Task: estimate the PET-OMat-S (machine-learned potential) result for intermetallic Mo₂CuAl (space group P4/mmm) (in the Ti₂CuAl lattice).
Answer: lowest optical phonon at the zone centre (negative if imaginary) 87.45 cm⁻¹

Q: What does r2SCAN+rVV10+SOC give for WVSe₂Te₂ (space group P-6m2)?
A: The magnetic moment is 0.2 μB per atom.

Q: What does PET-OMat-S (machine-learned potential) give for intermetallic VTaNb (space group P3m1)?
A: The shear modulus (Hill average) is 18.08 GPa, the Young's modulus (Hill average) is 52.41 GPa, the elastic constant C11 is 191.4 GPa, the elastic constant C12 is 168.6 GPa, the elastic constant C13 is 154.4 GPa and the elastic constant C33 is 208.7 GPa.

Q: What does HSEsol+SOC give for TaNb3CN (space group Cm)?
A: The density of states within about 0.2 eV of the Fermi level is 0.457 states/eV per atom.